{"compound": "hexagonal cadmium telluride", "system": "Sn_Te center, 1 in every 18 substituted", "method": "PBEsol", "remark": "doubtful", "ΔE_sub [eV]": 2.53}
{"compound": "As4CuHf2", "space_group": "P-4m2", "system": "Ag_Cu center, 1 in every 4 substituted", "method": "PBEsol", "ΔE_sub [eV]": 0.62}
{"compound": "Hf2TiSe2Te4", "system": "As substituting for Te (next to 3 Hf) in a sheet, 1 in 12", "method": "PBEsol", "ΔE_sub [eV]": 0.91}
{"compound": "BeHfSi", "space_group": "P63/mmc", "system": "Sn_Si center, 1 in every 24 substituted", "method": "HSE06", "ΔE_sub [eV]": 2.02}
{"compound": "Al3Co3TiW", "space_group": "P-4m2", "system": "Ni_Co center (next to 4 Al, 4 Co and 4 W), 1 in every 12 substituted", "method": "r²SCAN", "remark": "doubtful: it includes the strain energy of another functional's geometry", "ΔE_sub [eV]": -0.16}
{"compound": "Nb10Si7", "space_group": "P-31m", "system": "Zn_Si center (6-fold site), 1 in every 14 substituted", "method": "HSE06", "ΔE_sub [eV]": 1.65}
{"compound": "gamma-MoC", "space_group": "P-6m2", "system": "N substituting for C, 1 in 18", "method": "PBEsol", "ΔE_sub [eV]": -1.42}
{"compound": "Cl6KLaNa2", "space_group": "R3", "system": "Li_Na center (site 1 of 2), 1 in every 6 substituted", "method": "BLYP", "remark": "doubtful: it includes the strain energy of another functional's geometry", "ΔE_sub [eV]": 0.14}
{"compound": "C11b AlCr2", "system": "Zn_Al center, 1 in every 9 substituted", "method": "r²SCAN", "ΔE_sub [eV]": 0.92}
{"compound": "PdRh2", "space_group": "P-3m1", "system": "Zn_Pd center, 1 in every 9 substituted", "method": "r²SCAN+SOC", "ΔE_sub [eV]": -1.20}
{"compound": "CdIn2O4", "space_group": "I41/amd", "system": "Mg substituting for Cd, 1 in 4", "method": "r²SCAN+rVV10", "ΔE_sub [eV]": -2.97}
{"compound": "CuInSiTe4", "space_group": "I-4", "system": "Pb substituting for In, 1 in 5", "method": "LDA", "remark": "doubtful: it includes the strain energy of another functional's geometry", "ΔE_sub [eV]": 0.98}
{"compound": "Al3Ru2", "space_group": "I4/mmm", "system": "Au_Al center (next to 6 Al and 8 Ru), 1 in every 15 substituted", "method": "r²SCAN+SOC", "ΔE_sub [eV]": 2.48}
{"compound": "GaGePt", "space_group": "F-43m", "system": "Au_Pt center, 1 in every 8 substituted", "method": "PBEsol", "remark": "doubtful", "ΔE_sub [eV]": 1.04}
{"compound": "AgCd2TlS4", "space_group": "I-42m", "system": "Te substituting for S, 1 in 16", "method": "MS-B86bl", "remark": "doubtful: it includes the strain energy of another functional's geometry", "ΔE_sub [eV]": 0.23}
{"compound": "PtV7", "space_group": "Im-3m", "system": "Pd_Pt center, 1 in every 4 substituted", "method": "MACE-MPA-0 (machine-learned potential)", "ΔE_sub [eV]": 1.01}
{"compound": "RhY4", "space_group": "I-42d", "system": "Pd_Rh center, 1 in every 6 substituted", "method": "HSE06", "remark": "doubtful", "ΔE_sub [eV]": 0.58}
{"compound": "kesterite Cu2GeTe4Zn", "system": "Nb_Cu center (site 2 of 2), 1 in every 8 substituted", "method": "PBEsol", "ΔE_sub [eV]": 1.57}
{"compound": "CdHgTe4Zn2", "space_group": "P-4m2", "system": "Sb_Hg center, 1 in every 4 substituted", "method": "MACE-MPA-0 (machine-learned potential)", "ΔE_sub [eV]": 1.40}
{"compound": "Co2NiRu", "space_group": "P-6m2", "system": "In_Ru center, 1 in every 9 substituted", "method": "PBEsol", "ΔE_sub [eV]": 1.01}
{"compound": "CoFe", "space_group": "P-6m2", "system": "Mn_Fe center, 1 in every 18 substituted", "method": "r²SCAN+rVV10", "ΔE_sub [eV]": 0.19}
{"compound": "In2O7Ti2", "space_group": "C2/m", "system": "H_O center (2-fold site), 1 in every 21 substituted", "method": "SOGGA11", "remark": "doubtful: it includes the strain energy of another functional's geometry", "ΔE_sub [eV]": 4.85}
{"compound": "Mo3Se7TeW", "space_group": "P3m1", "system": "Bi_W center, 1 in every 4 substituted", "method": "LDA", "remark": "doubtful: it includes the strain energy of another functional's geometry", "ΔE_sub [eV]": 4.87}
{"compound": "Al2Cu2S3Se", "space_group": "C2", "system": "Pb_Al center, 1 in every 8 substituted", "method": "PBEsol", "ΔE_sub [eV]": 2.69}
{"compound": "CdMg2Te5Zn2", "space_group": "I-4m2", "system": "Ag_Mg center, 1 in every 10 substituted", "method": "LDA", "remark": "doubtful: it includes the strain energy of another functional's geometry", "ΔE_sub [eV]": 2.28}
{"compound": "tetragonal strontium titanate", "system": "Si_O center (4-fold site), 1 in every 24 substituted", "method": "PBEsol", "ΔE_sub [eV]": 10.34}
{"compound": "PtW", "space_group": "Amm2", "system": "Co_Pt center (next to 4 Pt and 8 W), 1 in every 18 substituted", "method": "r²SCAN+rVV10", "ΔE_sub [eV]": 1.10}
{"compound": "molybdenum disilicide", "space_group": "Pnma", "system": "As_Si center (10-fold site), 1 in every 16 substituted", "method": "r²SCAN+D3(BJ)-ATM+SOC", "ΔE_sub [eV]": 0.66}
{"compound": "Mo3Te4", "space_group": "R-3", "system": "Cd_Mo center, 1 in every 12 substituted", "method": "optB88-vdW", "remark": "doubtful: it includes the strain energy of another functional's geometry", "ΔE_sub [eV]": 1.22}
{"compound": "Al3Ge2PdZr3", "space_group": "P31m", "system": "Zn_Ge center, 1 in every 6 substituted", "method": "PBEsol", "ΔE_sub [eV]": 0.52}
{"compound": "Mg2Pd9In", "space_group": "P4/mmm", "system": "Al substituting for In, 1 in 4", "method": "r²SCAN", "ΔE_sub [eV]": -0.48}
{"compound": "AgBaPd", "space_group": "P-6m2", "system": "Pt_Ag center, 1 in every 12 substituted", "method": "r²SCAN+D3(BJ)", "remark": "doubtful", "ΔE_sub [eV]": -0.79}